* amorphous Al2O3 with 7.2 F per nm², etch step *AlF2 + HF(g) → *AlF2-F + H (on 1 O) (HF splitting its H-F bond), at a site with one Al that starts bonded to F at 1.65, F at 1.72, O at 1.79 and O at 1.82 Å, 1.11 nm² cell: r2SCAN+rVV10 (remark: one patch of a glass that a learned potential made; one site of one small amorphous model; the surface is metastable, as it has a lower form; charges from the smooth valence density) Bader effective charge of the reacting Al atom at the reaction's saddle point 2.52 e, Bader effective charge of the reacting O atom at the reaction's saddle point -1.59 e, Bader effective charge of the reacting F atom at the reaction's saddle point -0.80 e, Bader effective charge of the reacting H atom at the reaction's saddle point 0.70 e
* an interstitial O2 molecule in amorphous In-Ga-Zn oxide (In:Ga:Zn = 10:1:1), at a site beside a void where it rests at charge 0 as a triplet O2 molecule, with O bonded to Zn at 2.49 Å, and O bonded to no metal: DD-PBE0 (remark: a learned potential made the glass; not checked against measurements, and a related check on crystals missed; one site in one model; includes a lasting rearrangement of the glass) effective two-electron correlation energy (U_eff) -0.70 eV
* PF₃(ads) on NiSi₂(111) with Si termination: rev-vdW-DF2 (remark: this method missed its lab check on binding energies) free energy of adsorption with harmonic vibrational contributions at 200 °C and 10 Pa 0.84 eV, free energy of adsorption with harmonic vibrational contributions at 300 °C and 10 Pa 1.06 eV, free energy of adsorption with harmonic vibrational contributions at 400 °C and 10 Pa 1.28 eV
* reaction CO* → C* + O* on Si-terminated PtSi(011) (axes b < a < c): harmonic transition-state theory on optB88-vdW//rev-vdW-DF2 (remark: the same calculation in rev-vdW-DF2 missed its lab check on barriers; the surface itself rearranges; a much lower path may exist) log10(k1/s⁻¹), forward step, T = 200 °C -11.1, log10(k1/s⁻¹), forward step, T = 300 °C -7.1, log10(k1/s⁻¹), forward step, T = 400 °C -4.3, log10 of the site-normalized backward rate constant in s⁻¹ at unit coverages, 300 °C 1.3, log10 of the reactive uptake coefficient per gas-surface collision at T = 300 °C -17.6